DFT results

Within DFT-r2SCAN, monoclinic RhRuLa₄ (C2/c) is found to have a La 5d contribution to N(E_F) in states per eV per La atom of 0.88, a La 4f contribution to N(E_F) in states per eV per La atom of 0.082, a Ru 4d contribution to N(E_F) in states per eV per Ru atom of 0.24 and a Rh 4d contribution to N(E_F) in states per eV per Rh atom of 0.14.
monoclinic Pd₂Ba₆HBr₃ (C2/m) was studied in r2SCAN+rVV10, where its Ba 5d contribution to N(E_F) in states per eV per Ba atom equals 1.01, its Pd 4d contribution to N(E_F) in states per eV per Pd atom equals 0.054, its H 1s contribution to N(E_F) in states per eV per H atom equals 0.008 and its Br 4p contribution to N(E_F) in states per eV per Br atom equals 0.068.
Within DFT-r2SCAN, tetragonal Sn₂Cu₂Y (P4/nmm) is found to have an Y 4d contribution to N(E_F) in states per eV per Y atom of 0.49, a Cu 3d contribution to N(E_F) in states per eV per Cu atom of 0.090, a Sn 5s contribution to N(E_F) in states per eV per Sn atom of 0.053 and a Sn 5p contribution to N(E_F) in states per eV per Sn atom of 0.30.
La4BiSb2N2 (C2/m) was studied in r2SCAN+rVV10, where its La 5d contribution to N(E_F) in states per eV per La atom equals 0.10, its La 4f contribution to N(E_F) in states per eV per La atom equals 0.023, its Bi 6s contribution to N(E_F) in states per eV per Bi atom equals 0.005, its Bi 6p contribution to N(E_F) in states per eV per Bi atom equals 0.24, its Sb 5s contribution to N(E_F) in states per eV per Sb atom equals 0.005 and its Sb 5p contribution to N(E_F) in states per eV per Sb atom equals 0.38.
Within DFT-r2SCAN, Rb6SnF12 (R-3) is found to have a Sn 5s contribution to N(E_F) in states per eV per Sn atom of 0.00, a Sn 5p contribution to N(E_F) in states per eV per Sn atom of 0.00 and a F 2p contribution to N(E_F) in states per eV per F atom of 1.17.
Within DFT-r2SCAN, Y2In2Ga (C2/m) is found to have an Y 4d contribution to N(E_F) in states per eV per Y atom of 1.04, an In 5s contribution to N(E_F) in states per eV per In atom of 0.024, an In 5p contribution to N(E_F) in states per eV per In atom of 0.32, a Ga 4s contribution to N(E_F) in states per eV per Ga atom of 0.027 and a Ga 4p contribution to N(E_F) in states per eV per Ga atom of 0.19.
Within r2SCAN+rVV10, monoclinic SnScTe₃ (P2₁/m) is found to have a Sc 3d contribution to N(E_F) in states per eV per Sc atom of 0.26, a Sn 5s contribution to N(E_F) in states per eV per Sn atom of 0.54, a Sn 5p contribution to N(E_F) in states per eV per Sn atom of 0.086, a Te 5s contribution to N(E_F) in states per eV per Te atom of 0.010 and a Te 5p contribution to N(E_F) in states per eV per Te atom of 0.59.
rhombohedral BiY₈As₃Te₄ (R-3m) was studied in r2SCAN+rVV10, where its Te 5p contribution to N(E_F) in states per eV per Te atom equals 0.081.
tetragonal AuAg₂Pd (I4/mmm) was studied in DFT-r2SCAN, where its Pd 4d contribution to N(E_F) in states per eV per Pd atom equals 0.23, its Ag 4d contribution to N(E_F) in states per eV per Ag atom equals 0.061 and its Au 5d contribution to N(E_F) in states per eV per Au atom equals 0.055.
monoclinic Al₃Ni₆Fe (P2₁/m) was studied in DFT-r2SCAN, where its Fe 3d contribution to N(E_F) in states per eV per Fe atom equals 0.58, its Ni 3d contribution to N(E_F) in states per eV per Ni atom equals 0.63 and its Al 3p contribution to N(E_F) in states per eV per Al atom equals 0.26.
Within DFT-r2SCAN, cubic Ni₄MgSb (F-43m) is found to have a Ni 3d contribution to N(E_F) in states per eV per Ni atom of 0.83, a Sb 5s contribution to N(E_F) in states per eV per Sb atom of 0.059 and a Sb 5p contribution to N(E_F) in states per eV per Sb atom of 0.44.
Within DFT-r2SCAN, trigonal ordered Hf₀.₅Zr₁.₅SnC (P3m1) is found to have a Hf 5d contribution to N(E_F) in states per eV per Hf atom of 0.48, a Zr 4d contribution to N(E_F) in states per eV per Zr atom of 0.60, a Sn 5s contribution to N(E_F) in states per eV per Sn atom of 0.022, a Sn 5p contribution to N(E_F) in states per eV per Sn atom of 0.23 and a C 2p contribution to N(E_F) in states per eV per C atom of 0.061.
orthorhombic IrRu₃O₈ (Immm) was studied in DFT-r2SCAN, where its Ru 4d contribution to N(E_F) in states per eV per Ru atom equals 0.78, its Ir 5d contribution to N(E_F) in states per eV per Ir atom equals 0.61 and its O 2p contribution to N(E_F) in states per eV per O atom equals 0.20.
Within DFT-r2SCAN, Sr6Ag3Au (P21/m) is found to have a Sr 4d contribution to N(E_F) in states per eV per Sr atom of 0.80, an Ag 4d contribution to N(E_F) in states per eV per Ag atom of 0.025 and an Au 5d contribution to N(E_F) in states per eV per Au atom of 0.044.
Within DFT-r2SCAN, monoclinic Pd₂Ba₃Ge₄ (C2/m) is found to have a Ba 5d contribution to N(E_F) in states per eV per Ba atom of 0.33, a Pd 4d contribution to N(E_F) in states per eV per Pd atom of 0.24, a Ge 4s contribution to N(E_F) in states per eV per Ge atom of 0.031 and a Ge 4p contribution to N(E_F) in states per eV per Ge atom of 0.45.
tetragonal GaCu₄La₂Ge₃ (P-4m2) was studied in DFT-r2SCAN, where its Ge 4p contribution to N(E_F) in states per eV per Ge atom equals 0.38.